Computed values

DFT (r2SCAN) gives a (10-1)-oriented monoclinic scandium selenide Sc5Se6 surface [#12] a workfunction of 3.36 eV. DFT (r2SCAN) gives a (11-20)-oriented trigonal Fe-Co-Al compound FeCo3Al2 surface [#164] a workfunction of 4.84 eV. DFT (r2SCAN) predicts that a (01-15)-oriented rhombohedral Ti-Co-Zn compound Ti3Co4Zn surface [#166] has a workfunction of 3.79 eV. DFT (r2SCAN) predicts that a (010)-oriented orthorhombic Zr-Ti-Co compound ZrTiCo surface [#62] (spin polarization neglected) has a workfunction of 3.99 eV. DFT (r2SCAN) gives a (041)-oriented orthorhombic scandium aluminum boride Sc2AlB6 surface [#55] a workfunction of 4.08 eV. r2SCAN+rVV10 predicts that the (201) surface of MgAl [P4/mmm] has a workfunction of 3.88 eV. DFT (r2SCAN) gives the (10-10) surface of MnOs3 [P63/mmc] a workfunction of 4.77 eV. DFT (r2SCAN) gives a (210)-oriented tetragonal Ti6ON2 surface [#136] a workfunction of 3.94 eV. DFT (r2SCAN) predicts that the (11-1) surface of ScNb2O6 [P21/c] has a workfunction of 4.41 eV. DFT (r2SCAN) gives the (001) surface of Lu2Mo2C3 [C2/m] a workfunction of 3.28 eV. DFT (r2SCAN) predicts that a (212)-oriented tetragonal Sc-Zn-Al compound ScZnAl2 surface [#123] has a workfunction of 4.04 eV. DFT (r2SCAN) predicts that a (11-22)-oriented hexagonal Dy-Zn compound DyZn5 surface [#191] has a workfunction of 4.20 eV.